Simulation summary

Task: estimate the optB88-vdW//rev-vdW-DF2 result for SiBrCl3* → SiCl3* + Br* on Si-terminated TiSi(210) (b < c < a) (remark: not checked against measurements).
Answer: ΔEr (each adsorbed species calculated separately) -1.77 eV

Q: What does ωB97M-V/SMD//B3LYP-D4 give for the aqueous cleavage of the Si-O bond of Si(OH)3-OH by NH2OH (by its O) (microsolvated by 3 extra waters, 1 mol/L etchant, associative route) (remark: this method missed its lab check)?
A: The ΔG of the reactant complex vs. separated reactants (25 °C) is 22.6 kJ mol⁻¹, the G_rel of the 1st TS (forming Si–O bond, 25 °C, zero at separated reactants) is 49.3 kJ mol⁻¹, the ΔG of the first intermediate (adduct) vs. separated reactants at 25 °C is 38.9 kJ mol⁻¹, the Gibbs free energy of the second transition state (H transfer) relative to the separated reactants at 25 °C is 75.1 kJ mol⁻¹, the G(INT2, adduct) − G(separated reactants) at 25 °C is 69.7 kJ mol⁻¹ and the Gibbs free energy of the product complex relative to the separated reactants at 25 °C is 26.2 kJ mol⁻¹.

Q: What does harmonic transition-state theory on optB88-vdW//rev-vdW-DF2 give for *CCHCHO + *O → *CCHCO + *OH on Ru(0001) (remark: the same calculation in rev-vdW-DF2 missed its lab check on barriers)?
A: The lg(kf/s⁻¹) at 200 °C, site-normalised, unit coverages is -4.9, the lg(kf/s⁻¹) at 300 °C, site-normalised, unit coverages is -1.8, the lg(kf/s⁻¹) at 400 °C, site-normalised, unit coverages is 0.3 and the log₁₀(k_−1/s⁻¹), reverse step, per site with θ = 1 for each reacting adsorbate, T = 300 °C is 3.3.

Task: estimate the HSE06 ΔSCF on r2SCAN+rVV10 geometries result for a C atom (in C6H10; bonded to 3 H and C; one of 2 alike) of reacted 3-hexyne (inserted into a surface Si-O bond) on dehydrated a-SiO2 (strained, exposed Si sites, 1.4 free OH nm⁻²) (adsorbed at an areal density of 0.69/nm²) (remark: its lab check passed, but had no case like this; one small patch, and a learned potential made the glass; the surface is metastable, as it has a lower form; other products may be lower).
Answer: binding energy Eb of the carbon 1s level with respect to the vacuum level of the surface without adsorbates (calibrated to one measured line) 290.46 eV

Task: estimate the r2SCAN ΔSCF on HSE06 geometries result for an O atom (bonded to 1 H at 0.98 Å and 1 Ge at 1.73 Å with an angle of 116°; 1.9 Å into the amorphous GeO2 from the interface) in a stack of Ge(110)–GeO2 interface (remark: atoms' shifts narrowly missed their lab check; one small model of the interface).
Answer: O 1s binding energy shift relative to the average inside the amorphous GeO2 -0.30 eV

Task: estimate the PBE0-D4//rev-vdW-DF2 result for solid Sn(C6H11)3Cl (C6H11 has SMILES [CH-]1CCCCC1) (4 formula units per primitive cell of the P21/c molecular crystal) (remark: the same calculation in rev-vdW-DF2 missed its lab check on differences between like compounds; the crystal's structure is less sure, from a coarse mesh).
Answer: static sublimation energy without vibrational contributions 121.3 kJ mol⁻¹, ΔH_subl at 298 K (est., static energy less 2RT) 116.4 kJ mol⁻¹ and van der Waals (D4) contribution to the static-lattice sublimation energy 132.9 kJ mol⁻¹

Q: What does ωB97M(2)//PBE0-D3(BJ) give for the gas-phase reaction ZnH(CF3) → Zn + CHF3 (remark: not checked against measurements; the program warned about an electronic state)?
A: The one-step activation enthalpy at 298 K is 329.0 kJ mol⁻¹.

Q: What does detailed balance with unit sticking on r2SCAN+rVV10//rev-vdW-DF2 give for cyclo[CH2CH2CH2CHCH] adsorbed on Si-terminated C54-TiSi2(111) (remark: the same calculation in rev-vdW-DF2 missed its lab check on binding energies)?
A: The desorption rate constant at 200 °C, log10(k/s⁻¹) is 9.3, the desorption rate constant at 300 °C, log10(k/s⁻¹) is 10.8 and the desorption rate constant at 400 °C, log10(k/s⁻¹) is 11.8.

Task: estimate the r2SCAN+rVV10 result for the reaction Mg-O + H2O → Mg-OH + H-O of one molecule with one Mg-O bond in MgSiO3 with an amorphous structure (at one 2.35 Å bond picked as typical, with the attacked Mg bonded to 6 O, and the leaving O to 1 Si and 3 Mg at angles of 79°, 113° and 126° to the bond, in the product) (remark: a learned potential made the glass; other bonds change too; the molecule falls apart with no barrier).
Answer: q_Bader(attacked Mg) 1.69 e, Bader charge q(O) of the leaving atom -1.53 e, net Bader charge on the reacting molecule's O -1.39 e and QTAIM charge of the transferred H atom 0.63 e

Task: estimate the LAK result for Al-for-Si substitution in the Ru(0001)/a-SiO2/Ru(0001) stack (excess O: 1.1 nm⁻²) (site in the amorphous SiO2 film with 4 O bonds, 8.4 Å from the electrode's outermost plane at interface 1, 10.5×10¹³ cm⁻²) (remark: one site in one model; a lone defect's would differ; not checked against measurements).
Answer: formation energy at the electrode's Fermi level (against fcc Al and Si) 0.52 eV

Q: What does optB88-vdW//rev-vdW-DF2 give for the F-transfer step from adsorbed IrF2 to the Ir(111) surface, IrF2* → IrF* + F* (remark: this method puts whole depositions too far uphill)?
A: The ΔEr (each adsorbed species calculated separately) is -0.32 eV.

Q: What does ωB97M-V//ωB97X-D3(BJ) give for the gas-phase dissociative ionization e⁻ + WEtCl5 → WEtCl4 + Cl⁺ + 2 e⁻ (remark: not checked against measurements)?
A: The reaction threshold energy from thermochemistry at 0 K is 14.74 eV.

Task: estimate the HSE06-D3(BJ)//r2SCAN+rVV10 with a ωB97M-V cluster correction result for the reaction Cl* + H* → HCl(g) (recombinative desorption) at the two atoms of one dimer (Ge-Cl and Ge-H) on Ge(001)-2×1, otherwise covered with H, at +1.5% in-plane strain (slab model with a 2.64 nm² lateral cell) (remark: not checked against measurements).
Answer: reaction energy with products at infinite separation 2.16 eV

Q: What does RPBE + harmonic transition-state theory on rescaled rev-vdW-DF2 geometries and vibrations give for outward diffusion of N at the Mo(110) surface (1.8 N atoms/nm², from its most stable site up to 2.15 Å deep to that on the surface)?
A: The base-10 logarithm of the rate constant in s⁻¹ at 200 °C is 10.5, the base-10 logarithm of the rate constant in s⁻¹ at 300 °C is 10.9 and the base-10 logarithm of the rate constant in s⁻¹ at 400 °C is 11.2.

Q: What does ωB97M-V//ωB97X-D3(BJ) give for the ionizing collision of an electron with a free NH2OH molecule producing H2NO + H⁺ + 2e (parent molecule: hydroxylamine)?
A: The reaction threshold energy from thermochemistry at 0 K is 16.60 eV.

Q: What does HSE06 give for substitutional Pd on the Cu site (Pd_Cu) in cuprite cuprous oxide (remark: spin-orbit coupling matters here, and is left out; less sure for a partly filled d or f shell)?
A: The (0/1+) level relative to the valence band maximum is 0.15 eV, the (0/1+) level's depth below the conduction band minimum is 1.88 eV, the (1-/0) level relative to the valence band maximum is 1.26 eV and the (1-/0) level's depth below the conduction band minimum is 0.77 eV.

Task: estimate the PBE0-D3(BJ)/SMD//B3LYP-D4 result for the aqueous cleavage of the Si-O bond of Si(CH3)-O at a corner of the cage Si4O6, whose other corners bear H (a cluster model of a low-k organosilicate) by water (competing associative path, not the lowest found, 3 extra explicit waters, pure water) (remark: this method missed its lab check).
Answer: Gibbs free energy barrier at 25 °C (largest rise from the reactants or any preceding minimum) 92.2 kJ mol⁻¹

Task: estimate the rev-vdW-DF2//r2SCAN+rVV10 result for the reaction C5H13O2Si* + H* → C3H8 + C2H6O2Si* at a full inhibitor layer of trimethoxy(propyl)silane (bound by Si(nPr)(OMe)3 + H* → SiC5H13O2* + CH4O; 2.0 per nm²) on amorphous TiO2 with 4.1 OH per nm² (1.46 nm² cell) (remark: r2SCAN+rVV10 missed its lab check on layers' densities and losses; one patch of a glass that a learned potential made; other bonds change too).
Answer: energy of reaction to the adsorbed products -0.10 eV, energy of reaction to the separated products 0.13 eV and by-product desorption energy 0.23 eV

Task: estimate the r2SCAN result for Sb on Si's site in HfSiO4 [I41/amd] (remark: this charge state isn't settled).
Answer: Bader charge of the Sb atom in charge state -3 1.05 e

Q: What does PBEsol give for F-doped anatase TiO2 with 4 F substituting for O and 1 titanium vacancy per 16 formula units (most favorable arrangement found, C2 symmetry, no external stress, a ≤ b in the ideal anatase frame) (remark: not checked against measurements)?
A: The a-axis length is 3.788 Å, the lattice parameter b is 3.788 Å, the lattice parameter c is 9.471 Å, the V/Z is 33.97 Å^3 and the maximum absolute deviation of the lattice angles α, β, γ from 90° is 0.1 deg.

Task: estimate the r2SCAN+rVV10 result for the P21/c monoclinic phase of HfO2 with Y dopants on 9.38% of cation sites and P co-dopants on 9.38% (fully relaxed, single Hf26Y3P3O64 SQS).
Answer: effective coordination number around Y 6.2, mean bond length around Y 2.240 Å, effective coordination number around Hf 6.3, mean bond length around Hf 2.112 Å, effective coordination number around P 4.0 and mean bond length around P 1.555 Å

Task: estimate the LAK on r2SCAN geometries result for an O atom (bonded to 3 In at 2.08 to 2.21 Å) in glassy In2O3 (quenched sample no. 2, free of defects) (remark: such values missed their lab check; a learned potential made the glass).
Answer: ¹⁷O quadrupole coupling C_Q (eQV_zz/h) 5.21 MHz

Q: What does a collision-limit estimate on PBE0-D3(BJ) with Lindemann falloff give for the gas-phase reaction WOBr3 → WOBr2 + Br (remark: not checked against measurements; a ground state's spin is unsure)?
A: The log10 of the upper-bound rate coefficient in s⁻¹ (300 °C, 100 Pa N2 buffer gas) is -12.0.

Task: estimate the r2SCAN on HSE06 geometries result for substitutional N on the O site neighboring an interstitial H atom (N_O–H_i) in monoclinic zirconia (charge +1, spin 1/2, on the O site with 3 Zr at a mean 2.09 Å, about C1 symmetry, nucleus: O with 3 Zr at 2.06 to 2.16 Å, 2.64 Å from the atom with the most spin) (remark: this charge is never the stable one).
Answer: oxygen-17 quadrupole coupling constant (QCC) -1.29 MHz and spin-up minus spin-down electron count in the atom's Voronoi cell 0.091 electrons